compound, system, theory, remark, result
"t-Hf0.5Zr0.5O2 (100) slab in vacuum (P42/nmc, 8 cation layers)", "indexed on a 3.6 × 3.6 × 5.2 Å cell, Hf and Zr in alternate planes, with 2 × (O replaced by 2 F) on each face per 37 Å² cell", r2SCAN+rVV10, not checked against measurements; it may have no barrier to the lower form; only metastable, "⟨q_Bader⟩ of cations in cation layer 1 (surface layer = 1, average of both faces) 2.70 e; ⟨q_Bader⟩ of cations in cation layer 2 (surface layer = 1, average of both faces) 2.71 e; ⟨q_Bader⟩ of cations in cation layer 3 (surface layer = 1, average of both faces) 2.68 e; ⟨q_Bader⟩ of cations in cation layer 4 (surface layer = 1, average of both faces) 2.68 e"
free-standing slab model of the (110) surface of polar orthorhombic Pmn2_1 HfO2 containing 2 cation layers, "indexed on a 3.4 × 5.1 × 3.8 Å cell, bare", r2SCAN+rVV10, not checked against measurements, "⟨q_Bader⟩ of cations in cation layer 1 (surface layer = 1, average of both faces) 2.63 e"
free-standing (010) slab of monoclinic (P21/c) ZrO2 with 6 cation layers, with 2 HF taken up on each face per 27 Å² cell, r2SCAN+rVV10, not checked against measurements, "⟨q_Bader⟩ of cations in cation layer 1 (surface layer = 1, average of both faces) 2.73 e; ⟨q_Bader⟩ of cations in cation layer 2 (surface layer = 1, average of both faces) 2.67 e; ⟨q_Bader⟩ of cations in cation layer 3 (surface layer = 1, average of both faces) 2.67 e"